Calculated properties

Compound; Case; Functional; Remark; Isotropic hyperfine constant a(²⁹Si) [MHz]; Anisotropic HF interaction constant b for ²⁹Si (defined by A∥ = a + 2b) [MHz]
elemental silicon (Si); Sc in an interstitial position, charge +2, spin 1/2, about C3v symmetry, nucleus: Si with 4 Si at 2.36 Å, 4.53 Å from the atom with the most spin, mean of 3 alike; PBEsol on HSE06 geometries; the isotropic part lacks core polarization; -24.7; -0.34